First-principles data

Compound, Case, Functional, Remark, Result
Cl interstitial in amorphous In-Ga-Zn-O (In:Ga:Zn = 2:1:1), "Fermi level at the conduction band minimum, against ½Cl2", hybrid DFT (HSE06), a learned potential made the glass; not checked against measurements, "σ(E_f) over sites, q = -1 0.53 eV"
H interstitial in amorphous In-Sn-Zn-O (In:Sn:Zn = 1:1:1), "Fermi level at the conduction band minimum, against ½H2", HSE06 (relaxed in HSE06), a learned potential made the glass; not checked against measurements, "σ(E_f) over sites, q = +1 0.18 eV; site-to-site standard deviation of the defect formation energy (q = -1, hydride only for q = -1) 0.54 eV"
O vacancy holding one H in amorphous In-W oxide (In:W = 5:1), "Fermi level at the conduction band minimum, against ½O2 and ½H2", DD-PBE0, "a learned potential made the glass; not checked against measurements; single trapped electrons weren't searched, and may be lower in hybrids; some of its traps are shallow in r2SCAN, and may ionise in a larger cell", "σ(E_f) over sites, q = -1 0.48 eV"
N on O's site in amorphous Ga-Zn oxide (Ga:Zn = 5:1), "Fermi level at the conduction band minimum, against ½N2 and ½O2", DD-PBE0, "a learned potential made the glass; not checked against measurements, and a related check on crystals missed; a single hole may be bound too weakly", "σ(E_f) over sites, q = 0 0.17 eV"